{"compound": "SiGe", "system": "Zn migration by the interstitial mechanism, ordered zinc-blende, charge +2", "method": "RPA+ on r²SCAN's orbitals", "migration barrier (in all three dimensions) [eV]": 0.35}
{"compound": "CdTe (cadmium telluride)", "system": "migration of the Cl interstitial, 1- charge state", "method": "DFT (r2SCAN)", "remark": "this method missed its lab check", "migration barrier (in all three dimensions) [eV]": 0.83}